Computed values

| Formula | Symmetry | System | Method | Remark | Result |
|---|---|---|---|---|---|
| ZrSeTe | I212121 | +1% uniaxial strain along [010] | vdW-DF3-opt2 | - | calculated direct band gap 1.486 eV |
| C8H4Cl2N2 | C2/c | at 8 GPa | r2SCAN-L | - | calculated direct band gap 2.193 eV |
| Cu2C2N2SeO | P3m1 | - | r2SCAN50 | - | calculated direct band gap 3.554 eV |
| K2TaNbO6 | Cm | - | HSE06 | - | calculated direct band gap 3.754 eV |
| HfV2WO10 | P4 | - | r²SCAN | doubtful: the cell's symmetry or starting geometry may have kept it from a lower structure | calculated direct band gap 1.409 eV |
| CuGa2SbS2 | I-4m2 | on the lattice of CuGa2AsS2 | r2SCANh | - | calculated direct band gap 0.476 eV |
| K2SnCl4I2 | I4/mmm | using the Rb2SnCl4I2 cell parameters | PBEsol+D3(BJ) | - | calculated direct band gap 0.978 eV |
| Ca4Al2Ge2AsP | Pm | - | HSE06 | - | calculated direct band gap 0.459 eV; median of the energy distribution of optical transitions 3.577 eV |